(101)-oriented Ti4VGe3 surface [I4/mcm], 8.8 Å thin film
functional: r2SCAN meta-GGA
density of states within about 0.2 eV of the Fermi level: 0.955 states/eV per atom

CrCu8 [I4/mmm]
functional: MACE-MPA-0 (machine-learned potential)
lowest optical phonon at the zone centre (negative if imaginary): 131.2 cm⁻¹

(100)-oriented ScPdCu surface [Cmcm], 8.5 Å thin film
functional: TASK
work function: 3.69 eV

(110)-oriented La2AsTe surface [P4/mmm], 6.3 Å thin film
functional: r2SCAN meta-GGA
density of states within about 0.2 eV of the Fermi level: 0.505 states/eV per atom

Ti3Ru [Fm-3m], (110) surface, 4.4 Å film
functional: HSE06 hybrid DFT
remark: doubtful
work function: 4.17 eV

ZnN6 [P1], point defect C_N (site 5 of 8), site fraction 1/24
functional: PET-OMat-S (machine-learned potential)
substitution energy: 2.03 eV

LaNiSb2 [P4/nmm]
functional: DFT-LDA
density of states within about 0.4 eV of the Fermi level: 0.618 states/eV per atom

LiFeSn2O6 [C2/c]
functional: DFT (PBEsol)
remark: not the ground state
largest spin moment on one atom: 3.877 μB

MgZn2Ga2O6 [Cm]
functional: DFT (PBEsol)
mean electron effective mass: 0.22 electron masses

Sc3Pt2Au [P4/mmm], neutral point defect Va_Sc (8-fold site), 24-atom simulation cell
functional: TM
density of states within about 0.4 eV of the Fermi level: 0.597 states/eV per atom

(100)-oriented Pd8Al2Sb surface [C2/m], 13.2 Å thin film
functional: SG4
remark: doubtful: it includes the strain energy of another functional's geometry
surface energy: 1.82 J/m²

Ti6Mo2Al3Co [Cmmm]
functional: PET-OMat-S (machine-learned potential)
volume: 15.6 Å³ per atom

W2Ru3Co3 [P-6m2], neutral point defect W_Co, 24-atom cell, chemical potentials of the pure elements
functional: HSE06 hybrid DFT
remark: doubtful: it includes the strain energy of another functional's geometry
formation energy: 0.29 eV

Hf2S3Te, neutral Hf vacancy (4-fold site) in a sheet, 36-atom cell, from the pure elements
functional: PET-OMat-S (machine-learned potential)
formation energy: 5.28 eV

NbNi2 [Fd-3m], point defect Au_Ni, site fraction 1/16
functional: HSEsol
density of states within about 0.4 eV of the Fermi level: 0.638 states/eV per atom
spin polarisation near the Fermi level: 6.85 %
net spin moment of the cell: 13.98 μB
largest spin moment on one atom: 0.665 μB

ZrVO4 [P2/c], neutral V vacancy, 24-atom cell, from the pure elements
functional: r2SCAN+rVV10
remark: doubtful: it includes the strain energy of another functional's geometry
formation energy: 9.45 eV